Task: estimate the PBE0-D3(BJ)//ωB97X-D3(BJ) result for the gas-phase ion-pair formation e⁻ + C2F5CH=CH2 → CF3CFCHCH2⁺ + F⁻ + e⁻ (parent molecule: 3,3,4,4,4-pentafluoro-1-butene) (remark: not checked against measurements).
Answer: thermochemical threshold energy at 0 K 9.51 eV

Task: estimate the transition-state theory on r²SCAN+rVV10 result for one NH3 molecule in amorphous SiO2 (densified) (at one supercell's bottleneck, ringed by 10 Si and 10 O atoms and centred 1.52 Å from the nearest atom of the empty host, with a closest H–O contact of 1.79 Å) (remark: not checked against measurements; the glass is a bond-switching model; may hold only below about 10^5 Pa; one of the path's saddles is unconfirmed, so the barrier may be too low; a lower path may be missing; uncertain by an order of magnitude or more; a real film may be far more permeable).
Answer: log10 of the permeability in mol/(m s Pa) (that cell's, dilute gas, 25 °C) -34.4

Task: estimate the rev-vdW-DF2 result for C2H2 adsorbed on an aluminum-terminated γ-TiAl(110) slab.
Answer: zero-point energy change on adsorption 0.05 eV, net Bader charge on the adsorbate -2.29 e, work function change on adsorption (one adsorbate per 1.37 nm²) -0.24 eV and highest harmonic wavenumber of the adsorbate 2959 cm-1

Task: estimate the CCSD(T)//ωB97X-D3(BJ) result for the gas-phase dissociative electron attachment e⁻ + SnH3Br → SnH3 + Br⁻ (remark: not checked against measurements).
Answer: thermochemical threshold energy at 0 K 0.12 eV

Q: What does r²SCAN+rVV10 give for (1,3-cyclohexadiene)(methylcyclopentadienyl)iridium adsorbed on Ir(111), with a quarter layer of O in fcc hollows (2×2) (not dissociated, surface concentration 0.98E14 cm-2) (remark: not checked against measurements)?
A: The adsorption energy (negative if bound) is -1.56 eV.

Q: What does r²SCAN with a full core hole give for an O atom (of a hydroxyl; neighbours Zn at 2.10 Å (which has 4 O), In at 2.28 Å (5 O), In at 2.36 Å (6 O); H at 0.998 Å; 1.0 Å from the defect) at interstitial H (charge +1; as a hydroxyl; nearest metals Zn at 2.5 Å, In at 2.6 Å, In at 2.7 Å, In at 3.1 Å and Ga at 3.2 Å) in amorphous In-Ga-Zn oxide (In:Ga:Zn = 5:1:6) (1 eV broadening, energy scale calibrated to ZnO's measured peak) (remark: not checked against measurements; a learned potential made the glass)?
A: The peak cross-section of the O K-edge absorption (1st of 2 peaks) is 0.78 Mb and the peak cross-section of the O K-edge absorption (2nd of 2 peaks) is 1.27 Mb.

Q: What does PBEsol + Boltzmann transport with electron-phonon scattering give for HgY in Pm-3m, #221 (remark: the same calculation in r2SCAN missed its lab check)?
A: The phonon-limited resistivity at 295 K is 43.4 μΩ cm and the electron mean free path at 295 K, as ρλ over the phonon-limited resistivity is 2.71 nm.

Q: What does r²SCAN+rVV10 give for polar orthorhombic (Pca21) HfO2 (+2% biaxial strain in the (001) plane of the film)?
A: The effective coordination number of Hf is 6.7, the mean bond length of Hf is 2.145 Å, the effective coordination number of O is 3.4 and the mean bond length of O is 2.144 Å.